formula  symmetry  case  theory  result
Sc4FeRh3  I4/mmm  neutral Rh vacancy (site 1 of 2), 32-atom cell  HSE06  density of states within about 0.4 eV of the Fermi level 0.348 states/eV per atom
AlCuPt2  Pmmm, No. 47  -  r²SCAN+rVV10  density of states within about 0.4 eV of the Fermi level 0.234 states/eV per atom
VTi4ZrN6  P1, No. 1  neutral antisite vanadium on the Ti sublattice (site 2 of 4), simulation box of 36 atoms  PBEsol  density of states within about 0.4 eV of the Fermi level 0.459 states/eV per atom
AgPdSrGe2  I-4m2, No. 119  -  r2SCAN  density of states within about 0.4 eV of the Fermi level 0.423 states/eV per atom
Ru7Ge2Si5  P4/mmm, No. 123  -  PBEsol  density of states within about 0.4 eV of the Fermi level 0.179 states/eV per atom; shear modulus (Hill average) 109.3 GPa; Young's modulus (Hill average) 288.1 GPa; elastic constant C11 512.6 GPa; elastic constant C12 135.5 GPa; elastic constant C13 149.1 GPa
inverse Heusler AlCoFe2  -  substitutional Ge on the Al site (GeAl), sublattice concentration 1/8  r2SCAN  density of states within about 0.4 eV of the Fermi level 0.759 states/eV per atom; spin polarisation near the Fermi level -52.83 %; net spin moment of the cell 49.06 μB; largest spin moment on one atom 2.786 μB
TiSn2TaS8  -  sheet  HISS+SOC  density of states within about 0.4 eV of the Fermi level 0.140 states/eV per atom
IrMnCaGe2  I-4m2, No. 119  -  vdW-DF2  density of states within about 0.4 eV of the Fermi level 0.504 states/eV per atom; spin polarisation near the Fermi level -31.18 %; largest spin moment on one atom 2.469 μB